Computed values

According to rev-vdW-DF2, scission of surface-bound Rh(C$_2$H$_4$)$_2$ into surface-bound Rh(C$_2$H$_4$) and C$_2$H$_4$ on Rh(100) has a stretched Rh-C bond length in the TS geometry (bond breaking) of 3.14 Å, a magnitude of the TS imaginary frequency with the slab atoms held fixed of 88 cm^-1, a net Bader charge of the adsorbate at the transition state of -0.07 e and a ΔZPE‡ (forward) of -0.01 eV.